Simulation summary

Q: What does DFT-r2SCAN give for F at the C position (F_{C}) in 4H-silicon carbide (4H polytype, charge +1, Cs symmetry)?
A: The mean separation of the defect's fluorine atom from 2 neighbouring silicon atoms is 1.788 Å and the total spin magnetic moment is 0 μ_B.

Q: What does DFT-r2SCAN give for the complex formed by F at the O position and a missing O atom (F_{O}–v_{O}) in Si2N2O (disilicon dinitride oxide) (space group Cmc21, No. 36) (charge +1, C1 but nearly Cs symmetry)?
A: The mean separation of the defect's fluorine atom from 2 neighbouring silicon atoms is 1.790 Å and the total spin magnetic moment is 0 μ_B.